First-principles data

PBEsol run on Cu4AgZr in F-43m, neutral Zr-on-Cu antisite, 24-atom cell finished: density of states within about 0.4 eV of the Fermi level = 0.475 states/eV per atom
r²SCAN run on rock-salt LaSe in Fm-3m, neutral La vacancy, 32-atom cell finished: density of states within about 0.4 eV of the Fermi level = 0.534 states/eV per atom
r²SCAN run on NiCo2Fe in P3m1, neutral Co vacancy (next to 9 Co and 3 Fe), 36-atom cell finished: density of states within about 0.4 eV of the Fermi level = 0.779 states/eV per atom, spin polarisation near the Fermi level = -63.33 %, net spin moment of the cell = 60.76 μB, largest spin moment on one atom = 2.840 μB
SCAN run on tetragonal Al3Zr, Ga-for-Al substitution (site 2 of 3), 16.7% Ga finished: density of states within about 0.4 eV of the Fermi level = 0.256 states/eV per atom
r²SCAN run on A15 AuZr3 finished: density of states within about 0.4 eV of the Fermi level = 0.861 states/eV per atom
r2SCAN+D3(BJ) run on Sn2S3Te in P3m1 finished: density of states within about 0.4 eV of the Fermi level = 0.195 states/eV per atom
revPBE+D3(BJ) run on AgTeSe2 in I4/mmm (remark: doubtful) finished: density of states within about 0.4 eV of the Fermi level = 0.471 states/eV per atom
PBE run on Ga2NAs in P3m1, Ge-for-As substitution (site 1 of 4), 25% Ge finished: density of states within about 0.4 eV of the Fermi level = 0.147 states/eV per atom
revPBE run on AgAu2Pd in P2/m, Mg-for-Au substitution (next to 2 Ag, 6 Au and 4 Pd), 12.5% Mg finished: density of states within about 0.4 eV of the Fermi level = 0.287 states/eV per atom
PBE run on Ga2In2AsSb3 in R3m, Si-for-In substitution (site 2 of 2), 1 in 8 finished: density of states within about 0.4 eV of the Fermi level = 0.113 states/eV per atom
PBEsol run on HfZr in P-6m2, under -3% of biaxial strain in the (0001) plane finished: density of states within about 0.4 eV of the Fermi level = 1.133 states/eV per atom
PBEsol run on GaAlNb6 in Pm-3, Pb-for-Ga substitution, 1 in 4 finished: density of states within about 0.4 eV of the Fermi level = 1.209 states/eV per atom